## the gas-phase reaction SnPhCl3 → SnCl3 + Ph
a collision-limit estimate on r2SCAN-D4//PBE0-D3(BJ) results
remark: not checked against measurements
log10(k∞,max/s⁻¹) at 400 °C: -2.7

## aqueous ScF2(H2O)-NHSc(OH)2(H2O) + OH⁻ reaction (Sc–N cleavage, ScN cluster model), hydrolysis reaction, 3 additional explicit waters, etchant concentration 1 mol/L
r2SCAN-D4/SMD//B3LYP-D4 results
remark: this method missed its lab check; includes the metal's uptake of water; the metal may hold too few waters; forms with a further bridge, which can be much lower, were left out
G(reactant complex) − G(separated reactants) at 25 °C: -102.1 kJ/mol
free-energy level of the transition state relative to the separated reactants, Sc-N bond scission with H transfer, 25 °C: -58.8 kJ/mol
Gibbs energy ΔG of the post-reactive complex relative to the reactants at infinite separation (25 °C): -161.2 kJ/mol

## threefold-coordinated C atom with one dangling bond and three Si neighbours, near the interface between Al2O3 and 4H-SiC(0001), 1.0 Å into the 4H-SiC from interface 2, the C face, (000-1), of 4H-SiC against Al2O3, total charge 0, reaction: C• + H2 → C-H + H
LC-ωPBE results
remark: one path at one site in one model; the dangling bond's spin starts on another atom; an end point may not be fully relaxed; the same calculation in HSE06 missed its lab check
ΔE(∞), reactants and products each at infinite separation: 0.21 eV

## Ta(CH3)(NH)Cl* dissociation into Ta(NH)Cl* + CH3* on the nitrogen-terminated (10-11) surface of ε-TaN
harmonic transition-state theory on RPBE//rev-vdW-DF2 results
log10(kf/s⁻¹) at 200 °C: 5.7
log10(kf/s⁻¹) at 300 °C: 7.0
log10(kf/s⁻¹) at 400 °C: 8.0
log10 of the reverse rate constant in s⁻¹ at 300 °C, per site at unit coverages: 6.8

## β-PbF2 (111) facet, reaction Pb(HCOO)* + F* + HCOOH(g) → Pb(HCOO)2* + HF(g) at a top Pb atom (originally bonded to 7 F), simulation cell with a 1.35 nm² cross-section parallel to the surface
ωB97M-V//r2SCAN+rVV10 results
remark: not checked against measurements; may include a rearrangement of the surface
ligand-uptake reaction energy: -0.15 eV

## pristine Si0.5Ge0.5(100) with buckled dimers in a p(2×2) arrangement, C atom (bonded to H and 2 C; C-C 1.37 to 1.43 Å) of intact adsorbed Ru(EtCp)2, at a coverage of 0.82/nm²
PBEsol ΔSCF on r2SCAN+rVV10 geometries results
remark: its lab check passed, but had no case like this; one random arrangement of the alloy; partly dissociated, with a bond stretched by over 18%; less sure, as electrons probably drifted into a level that the hole pulls down
C 1s BE (vs. E_vac of the adsorbate-free surface, one-point calibration to experiment): 289.13 eV

## gas-phase addition W((CH3)3CN)2(N(CH3)2)2 + HCl → W((CH3)3CNH)((CH3)3CN)(N(CH3)2)2Cl
transition-state theory with Eckart tunneling on r2SCAN-D4//ωB97X-D3(BJ) results
remark: not checked against measurements; overstated, as the saddle lies below the reactants; may be far slower at low pressure
log10 of the bimolecular rate constant in cm³/(molecule·s) at 100 °C (high-pressure limit): -9.4
log10 of the bimolecular rate constant in cm³/(molecule·s) at 200 °C (high-pressure limit): -9.5
log10 of the bimolecular rate constant in cm³/(molecule·s) at 300 °C (high-pressure limit): -9.8
log10 of the bimolecular rate constant in cm³/(molecule·s) at 400 °C (high-pressure limit): -10.2

## Mn at the coincidence boundary between Mo (110) and Ti (0001), one solute per 1.05 nm² of interface, lattice-matched at 15:14 surface cells with a 0.4° twist, mismatch strain of 1.4% and -0.6% taken up by Ti
r²SCAN results
remark: not checked against measurements; an idealized interface, with no sites tried inside the Ti; the partner has distorted; the host has moments that may be an artifact
impurity segregation energy at the cleaved Ti surface with respect to a substitutional site in the Mo bulk (negative values favour segregation): -0.05 eV

## surface reaction SiH4_ad → SiH3_ad + H_ad on Si-terminated NbSi2(10-12) in the presence of 6.5 coadsorbed Br per nm², 1.53 nm² of surface per periodic cell
harmonic transition-state theory on RPBE//rev-vdW-DF2 results
remark: the surface itself rearranges; the reactant is unbound in this method, so this means little
log10(kf/s⁻¹) at 200 °C: -0.5
log10(kf/s⁻¹) at 300 °C: 1.4
log10(kf/s⁻¹) at 400 °C: 2.7

## reaction ScCl3* + SiCl3* → ScCl2* + SiCl4* on Sc/Si-terminated ScSi(010) (axes c < a < b)
harmonic transition-state theory on RPBE//rev-vdW-DF2 results
remark: only an estimate, as no saddle converged; a reactant or product has no intact minimum; further bonds break past the saddle
common logarithm of the rate constant of the forward reaction in s⁻¹ per site, at 200 °C and unit coverages: -27.1
common logarithm of the rate constant of the forward reaction in s⁻¹ per site, at 300 °C and unit coverages: -19.8
common logarithm of the rate constant of the forward reaction in s⁻¹ per site, at 400 °C and unit coverages: -14.7

## low-density non-crystalline InGaZnO4 (mass density 5.24 g/cm³), H atom (neighbours Zn at 1.65 Å (which has 3 O), Ga at 1.96 Å (3 O); nearest O at 2.52 and 2.55 Å) at an O vacancy with one H 2.1 Å away (charge -1; as H on metal; the missing O was bonded to 2 Ga and 1 Zn; the metals nearest to the vacant site are Ga at 1.4 Å, Ga at 1.4 Å, Zn at 1.9 Å, Ga at 3.8 Å and In at 3.8 Å)
LAK on r2SCAN geometries results
remark: such values missed their lab check, which had only other elements; a learned potential made the glass; metals trap two of the electrons, and in HSE06 such forms are almost never as stable as charge +1
C_Q(²H): 0.042 MHz
electric field gradient asymmetry parameter: 0.57

## Ge4SeS3 [P-1, triclinic], Mg_Ge, ordered compound, not a random alloy, Wyckoff site 2i, 3 × S at d_avg = 2.44 Å
DD-RSH-CAM results
Mg–S nearest-neighbour bond length for charge 0: 2.45 Å
magnesium displacement from the lattice site in the 0 charge state: 0.47 Å